Computed values

Calculations on pivalic acid adsorbed on amorphous SiO2 with 4.1×10¹⁴ OH/cm² (supercell area of 1.45 nm²) with r2SCAN+rVV10 (remark: not checked against measurements; one patch of a glass that a learned potential made; the slab has a lower form) yield an adsorption energy of the intact molecule, negative when bound of -1.32 eV.